rev-vdW-DF2 predicts that WO(CH3)Cl3* + H* -> WOCl3* + CH4* on W (110) (remark: the barrier may be far too high, as the path may not begin at the reactant's lowest pose) has a d(W–C) at the transition state for the bond being cleaved of 2.32 Å, a length of the forming C-H bond in the transition state of 1.57 Å, a magnitude of the imaginary vibrational wavenumber at the saddle point, slab kept rigid of 894 cm^-1, a q_ads(TS), net Bader charge of -1.77 e and a ΔZPE‡ (forward) of 0.02 eV.